First-principles data

| Crystal | Symmetry | System | Functional | Result |
|---|---|---|---|---|
| CaRh2Ge2(1 0 0) slab | P4/nmm | t_film = 4.2 Å | HSE06 | theoretical Eg 0.00 eV |
| Ba2SiS4 | Ama2 | neutral Ba vacancy (6-fold site), 28-atom cell, from the pure elements | PBEsol | ΔEf 6.91 eV |
| Hf4CuP | P4/mcc | Ni substituting for Cu, 1 in 4 | SOGGA | DOS within ~0.4 eV of EF 0.839 states/eV per atom |
| MoRu4Ni3 | Pmm2 | - | AM05 | average volume per atom 12.4 Å³/atom |
| HfZrTaTe6 | Cm | - | r²SCAN | DOS within ~0.4 eV of EF 0.431 states/eV per atom |
| Pt8PdAl2(1 0 0) slab | C2/m | t_film = 13.3 Å | HISS | theoretical Eg 0.00 eV |
| Ti2Si3 | P63/mmc | substitutional manganese impurity at the titanium site (Mn_Ti), substituted fraction x = 1/16 | PBEsol | DOS within ~0.4 eV of EF 0.570 states/eV per atom; spin polarization near EF 0.34 %; total magnetic moment per cell 1.979 Bohr magnetons; maximum local spin moment 1.732 Bohr magnetons |
| V2W(10-10) slab | P-3m1 | t_film = 14.7 Å | PBEsol | work function 3.95 eV |